DFT results

- transition state of the gas-phase reaction Hf(CH3O)3Cp + HOSiH2OSiH2OH → Hf(OSiH2OSiH2OH)(CH3O)3 + CpH, singlet path, step 1 of 2; path: direct proton transfer from the second OH; second reactant: a molecular model of a pair of neighbouring silanols; surface modeled: silica: ωB97X-D3(BJ) r_Hf–C (bond cleaved in the reaction) 2.69 Å, Hf–C Mayer BO (bond cleaved in the reaction) 0.51, H-O distance (shorter bond that the reaction breaks) 0.97 Å, H-O Mayer bond order (shorter bond that the reaction breaks) 0.87, H-O distance (longer bond that the reaction breaks) 1.25 Å, H-O Mayer bond order (longer bond that the reaction breaks) 0.35
- gas-phase reaction Hf(CH3)2Cp2 + cyclo[OSiH2OSiH2] → Hf(OSiH2OSiH2CH3)(CH3)Cp2, second reactant: a molecular model of a siloxane ring of two Si; surface modeled: silica: ωB97X-D3(BJ) distance between the Hf and C atoms of the reacting bond in the first reactant 2.25 Å, Mayer bond order of the reacting Hf-C bond in the first reactant 1.07, q_Hirshfeld(Hf) in the first reactant 0.53 e, separation between the Si and O atoms of the second reactant's reacting bond 1.68 Å, Mayer bond order in reactant 2 of the Si–O bond involved in the reaction 1.06, Hirshfeld charge of the reacting Si atom in the second reactant 0.5 e